We ran GGA-PBEsol on CsHgInF6 [P312] and found that its atomic volume is 21.3 Å^3/atom. When IrRu [Pmmn] is calculated with GGA-PBEsol (remark: doubtful), the mean Fermi velocity ⟨vF⟩ is 5.951 10⁵ m/s. When Ta2NbWC2 [P3m1] is calculated with GGA-PBEsol, the bulk resistivity × MFP, basal plane is 14.35 10⁻¹⁶ Ω m², the ρ0λ along c is 13.20 10⁻¹⁶ Ω m², the Poisson's ratio (Voigt–Reuss–Hill average) is 0.272, the polycrystalline longitudinal elastic wave velocity vl is 5.868 km/s, the isotropic aggregate VS is 3.282 km/s and the θD^el is 459.0 K. When Hf4RhCu [P4/mmm] (on the lattice of Hf4RhAu) is calculated with GGA-PBEsol, the D(E) averaged from about 0.2 eV below to about 0.2 eV above EF is 0.602 states/eV per atom, the direction-averaged Drude plasma frequency is 3.675 eV, the ħω_p,ab is 4.075 eV, the unscreened plasma frequency along c is 2.701 eV, the direction-averaged ρλ is 15.77 10⁻¹⁶ Ω m² and the bulk resistivity × MFP, basal plane is 12.75 10⁻¹⁶ Ω m². We ran HSE on Y2Ga2AlN5 [R-3m] and found that its mass density is 6.177 g/cm^3, its mean nearest-neighbour distance is 2.199 angstrom, its length of lattice vector a is 3.183 angstrom, its unit-cell parameter c is 38.08 angstrom and its average of the 6 shortest interatomic distances from the Ga site is 2.183 angstrom. We ran GGA-PBEsol on MgAuGaSe3 [Cm] and found that its E_form is -0.57 eV/atom. When Li2MgZnN2 [R3m] is calculated with r2SCAN+rVV10, the calculated direct gap Eg,dir is 1.877 eV. When Ga2S2Te [I41md] (-0.75% biaxial strain in the (110) plane) is calculated with GGA-PBEsol, the static dielectric constant κ is 9.6.